Calculated properties

* reaction Ru(Me-amd)2(CO)2(g) + Si2H6(g) → Ru(s) + 2 SiH3N(C(CH3)(NCH3))(CH3)(g) + 2 CO(g), Me-amd: N,N'-dimethylacetamidinate: optB88-vdW//rev-vdW-DF2 (remark: this method missed its lab check, putting depositions too far uphill) ΔE_elec of reaction 0.81 eV, Gibbs free energy of reaction at 200 °C and 1 bar partial pressure of each gas -0.65 eV, Gibbs free energy of reaction at 300 °C and 1 bar partial pressure of each gas -0.94 eV, Gibbs free energy of reaction at 400 °C and 1 bar partial pressure of each gas -1.22 eV
* reaction Mo((CH3)3CN)2Cl2(g) + 1/2 O2(g) → Mo(s) + 2 CH3C(CH3)NH(g) + 1/2 C2H4(g) + CO(g) + 2 HCl(g): rev-vdW-DF2 (remark: this method missed its lab check, putting depositions too far uphill) ΔE_elec of reaction 2.42 eV, Gibbs free energy of reaction at 200 °C and 1 bar partial pressure of each gas -0.95 eV, Gibbs free energy of reaction at 300 °C and 1 bar partial pressure of each gas -1.57 eV, Gibbs free energy of reaction at 400 °C and 1 bar partial pressure of each gas -2.19 eV
* the reaction Rh(acac)3(g) + 1/2 (CH3)3CNH2(g) → Rh(s) + 3 Hacac(g) + 1/2 CH3CCH(g) + 1/2 HCN(g), Hacac: acetylacetone (enol), acac: acetylacetonate: optB88-vdW//rev-vdW-DF2 (remark: this method missed its lab check, putting depositions too far uphill) ΔE_elec of reaction 2.18 eV, Gibbs free energy of reaction at 200 °C and 1 bar partial pressure of each gas -0.29 eV, Gibbs free energy of reaction at 300 °C and 1 bar partial pressure of each gas -0.74 eV, Gibbs free energy of reaction at 400 °C and 1 bar partial pressure of each gas -1.19 eV